{"compound": "ordered YClI1.5Br0.5", "space_group": "P1", "method": "HISS", "remark": "doubtful: it includes the strain energy of another functional's geometry", "ΔH_mix relative to YClBr2 (C2/m) and YClI2 (C2/m) [meV atom⁻¹]": 0.845}
{"compound": "YClIBr", "space_group": "C2", "method": "LDA", "ΔH_mix relative to YClBr2 (C2/m) and YClI2 (C2/m) [meV atom⁻¹]": 2.590, "hole conductivity effective mass (directional harmonic mean) [m_0]": 1.037, "highest Γ-point phonon frequency of the simulation cell [cm⁻¹]": 266.8}